First-principles data

Task: estimate the DFT-r2SCAN result for In4Ga2P3As3 in Pm.
Answer: lattice parameter a 7.184 Å, lattice parameter b 4.139 Å and c lattice constant 10.16 Å

Task: estimate the DFT-r2SCAN result for antimony replacing selenium (Sb_Se) (site 1 of 2) in MgZn₅Se₄Te₂ in P31m (site fraction 1/12).
Answer: lattice parameter a 7.188 Å, c lattice constant 6.858 Å, average distance from the dopant site to its 4 nearest neighbors 2.616 Å and change in average atomic volume 1.251 %

Task: estimate the DFT-r2SCAN result for Hf₂FeSi₂ in C2/m.
Answer: lattice parameter a 9.714 Å, lattice parameter b 3.880 Å and c lattice constant 9.333 Å

Task: estimate the DFT-r2SCAN result for copper replacing zinc (Cu_Zn) in AgZn₂InS₄ in I4̄2m (site fraction 1/10).
Answer: lattice parameter a 5.596 Å, c lattice constant 11.15 Å, average distance from the dopant site to its 4 nearest neighbors 2.311 Å and change in average atomic volume -0.465 %